Simulation summary

Crystal  Space group  Case  Theory  Result
Cs2RuBr6  Fm-3m  -  vdW-DF2  formation energy -1.35 eV/atom
cubic AuCu4Ag  F-43m, cubic  -  r2SCAN+SOC  density of states within about 0.2 eV of the Fermi level 0.312 states/eV per atom
AlBN2  R3m  -0.75% uniaxial strain along [0001]  GGA-PBEsol  energy relative to the unstrained cell 0.969 meV/atom; uniaxial stress, positive in tension -4.954 GPa
Tl2MgSiS4  I-42m  -  HSE  volume 24.5 Å³/atom